DFT results

| Crystal | Symmetry | Case | Functional | Remark | Smallest-magnitude principal value of the ³¹P hyperfine tensor [MHz] | ³¹P hyperfine parameter A_yy (principal value of intermediate magnitude) [MHz] | ³¹P HFC A_zz (principal value of largest magnitude) [MHz] |
|---|---|---|---|---|---|---|---|
| cubic GaP | - | substitutional technetium on the gallium site, charge -1, spin 1/2, about C3v symmetry, nucleus: P with 4 Ga at 2.35 to 2.37 Å, 6.02 Å from the atom with the most spin, mean of 3 alike | HSE06 hybrid DFT | the isotropic part lacks core polarization | 69.7 | 70.5 | 85.7 |
| zinc-blende InP | F-43m | C on P's site next to P on In's site, charge 0, spin 1/2, about Cs symmetry, nucleus: P with 1 P at 2.37 Å and 3 In at 2.60 to 2.67 Å, 3.8 Å from the atom with the most spin, mean of 2 alike | HSE06 hybrid DFT | the isotropic part lacks core polarization | 160 | 160 | 223 |